At the r²SCAN level, Ta impurity at the Sigma 3 (112) symmetric tilt boundary about [1$\bar{1}$0] in bcc Mo (site of lowest segregation energy, one solute atom per 0.73 nm²) shows a solute-to-nearest-Mo distance for the Ta solute of 2.76 Å, a Ta solute charge from Bader analysis of 0.61 e and a Ta solute Voronoi volume of 16.5 Å^3.